{"formula": "anatase TiO2 with 3 Ga for Ti and 3 Ta for Ti in 8 formula units", "case": "one quasi-random cell, stress-free, space group P1", "xc": "DD-PBE0 on r²SCAN+rVV10 geometries", "remark": "not checked against measurements", "calculated bandgap [eV]": 4.06}
{"formula": "antipolar Pbca phase of Hf0.5Zr0.5O2 with Sc and Ta substituted on 12.5% and 12.5% of the cation sites, respectively", "case": "stress-free, one quasi-random Hf12Zr12Sc4Ta4O64 cell", "xc": "LDA", "remark": "not checked against measurements", "calculated bandgap (counting any defect levels) [eV]": 3.55}
{"formula": "wurtzite GaN with La on 16.7% of the cation sites", "case": "(0001) film at +3% biaxial strain, one quasi-random Ga40La8N48 cell", "xc": "r²SCAN+rVV10", "remark": "the same calculation in HSE06 missed its lab check", "calculated bandgap (counting any defect levels) [eV]": 1.53}
{"formula": "(La, Al) co-substituted perovskite SrTiO3 (2 La on Sr sites and 2 Al on Ti sites per 8 formula units)", "case": "one quasi-random cell, stress-free, space group Amm2", "xc": "HSE06 on r²SCAN+rVV10 geometries", "remark": "not checked against measurements", "calculated bandgap [eV]": 3.38}